{"formula": "cubic perovskite KZnF3", "case": "-1.6% uniaxial strain along [001]", "xc": "GW (G0W0@PBE)", "remark": "doubtful: the step to a band edge, which was taken from another method's bands, may not hold here", "calculated band gap E_g [eV]": 7.0}
{"formula": "HfZrS4", "sg": "P2/m, No. 10", "case": "+2% biaxial strain in the (100) plane, other dimensions held", "xc": "PBE+D3(BJ)", "⟨d_NN⟩ [Å]": 2.558, "shortest Hf nearest-neighbour distance [Å]": 2.554, "maximum first-shell Hf–neighbour separation r_max [Å]": 2.558}
{"formula": "Ti4Si3Ge", "sg": "P2/m, No. 10", "case": "-1.6% uniaxial strain along [001]", "xc": "DFT-PBEsol", "unit-cell edge length a [Å]": 4.314, "unit-cell edge length b [Å]": 3.641, "c lattice constant [Å]": 7.420, "density ρ [g/cc]": 4.975, "⟨d_NN⟩ [Å]": 2.587, "shortest Ge nearest-neighbour distance [Å]": 2.632}
{"formula": "CuCo2P2I2", "sg": "F-43m, No. 216", "xc": "DFT-PBE", "remark": "doubtful", "N(E) within ~0.4 eV of E_F [states/eV per atom]": 0.554, "spin polarisation in the vicinity of the Fermi level [%]": -36.96}
{"formula": "TaNbN2", "sg": "P-6, No. 174", "xc": "revTPSS", "remark": "doubtful: it includes the strain energy of another functional's geometry", "formation energy from the elements [eV atom⁻¹]": -1.1}
{"formula": "MoCo2", "sg": "P63/mmc", "xc": "DFT-PBE", "cell volume per atom [Å³ per atom]": 12}
{"formula": "SrCaCd4P4", "sg": "C2/m, No. 12", "xc": "DFT-PBEsol", "hole conductivity effective mass (directional harmonic mean) [m₀]": 0.165, "Hill-averaged shear modulus G_H [GPa]": 37.27, "aggregate Young's modulus Y (VRH) [GPa]": 93.11, "Poisson's ratio (Hill)": 0.249, "v_L (polycrystal) [km/s]": 4.632}
{"formula": "Ca2ZrTiO6", "sg": "Fm-3m, No. 225", "xc": "LAK", "hole conductivity effective mass (directional harmonic mean) [m₀]": 1.274}
{"formula": "MoCrB4", "sg": "P6/mmm, No. 191", "case": "+2.25% uniaxial strain along [1-100], other dimensions held", "xc": "DFT-PBE", "N(E) within ~0.4 eV of E_F [states/eV per atom]": 0.450, "largest local magnetic moment (spin contribution) [μ_B]": 1.985, "energy relative to the unstrained structure [meV/atom]": 7.481, "uniaxial stress σ (positive in tension) [GPa]": 12.72}
{"formula": "InGaS2", "sg": "P-6m2, No. 187", "case": "at 1.5 GPa", "xc": "DFT-HSE06", "calculated band gap E_g [eV]": 1.9}
{"formula": "SnWS2Se2", "sg": "P3m1, No. 156", "xc": "rVV10", "formation energy from the elements [eV atom⁻¹]": -0.3}
{"formula": "cubic SrZrO3", "sg": "Pm-3m, No. 221", "xc": "DFT-PBE", "formation energy from the elements [eV atom⁻¹]": -3.3, "experiment": "SrZrO3 (Pnma): formation enthalpy = -1767.3 kJ/mol, or -3.6634 eV/atom (298 K)"}
{"formula": "AsAl2BN4", "sg": "Cm, No. 8", "case": "at 6 GPa", "xc": "DFT-r2SCAN", "unit-cell edge length a [Å]": 10.89, "unit-cell edge length b [Å]": 2.816, "c lattice constant [Å]": 4.857, "density ρ [g/cc]": 4.381, "⟨d_NN⟩ [Å]": 1.752}
{"formula": "SiSn", "sg": "Imm2", "xc": "DFT (LDA)", "cell volume per atom [Å³ per atom]": 26}
{"formula": "MoSe2", "case": "sheet, +2.4% uniaxial strain in its plane, at right angles to a shortest lattice vector", "xc": "SevenNet-0 (machine-learned potential)", "energy relative to the unstrained structure [meV/atom]": 3.620, "uniaxial stress as force per unit width (positive for tension) [N/m]": 1.540}
{"formula": "WCo3Si8", "sg": "Cmmm, No. 65", "xc": "DFT-PBE", "density ρ [g/cc]": 5.858, "⟨d_NN⟩ [Å]": 2.333, "unit-cell edge length a [Å]": 7.419, "unit-cell edge length b [Å]": 12.28, "c lattice constant [Å]": 3.642, "⟨d⟩ from the W site to its 8 NNs [Å]": 2.538}
{"formula": "CdHgZn2S4", "sg": "P3m1, No. 156", "case": "-3% biaxial strain in the (0001) plane", "xc": "DFT-PBE", "remark": "without LO-TO splitting", "top zone-centre optical mode [1/cm]": 333}
{"formula": "RbTl2Bi", "sg": "Fm-3m, No. 225", "xc": "DFT-PBE", "cell volume per atom [Å³ per atom]": 36}
{"formula": "Mo2SeTe3", "sg": "P-6m2", "case": "P3m1 order with 15% unlike pairs", "xc": "HSE06@PBE", "calculated band gap E_g [eV]": 0.8}
{"formula": "Bi3SbSe6", "case": "sheet", "xc": "DFT-PBE", "⟨d_NN⟩ [Å]": 2.872, "vertical height h between the lowest and highest atoms [Å]": 7.025, "unit-cell edge length a [Å]": 4.153, "unit-cell edge length b [Å]": 7.207, "average distance from the Se site to the atoms in its nearest-neighbour shell [Å]": 2.975}
{"formula": "Sc3C2Cl", "sg": "P-3m1, No. 164", "xc": "PET-OMAD-S (machine-learned potential)", "B_0 [GPa]": 100}
{"formula": "TaVC2", "sg": "P4/mmm", "xc": "WC+SOC", "N(E) within ~0.2 eV of E_F [states/eV per atom]": 0.490, "average band velocity magnitude at E_F [10⁵ m/s]": 5.268}
{"formula": "SrBaHf2O6", "sg": "P4/mmm, No. 123", "case": "-1.5% uniaxial strain along [110]", "xc": "PET-OMAD-S (machine-learned potential)", "energy relative to the unstrained structure [meV/atom]": 2.336, "uniaxial stress σ (positive in tension) [GPa]": -3.572}
{"formula": "GeO2", "sg": "P6_422, No. 181", "xc": "rev-vdW-DF2", "calculated band gap E_g [eV]": 2.9, "experiment": "GeO2 (amorphous): optical gap = 5.6 eV (absorption edge, fused glass)"}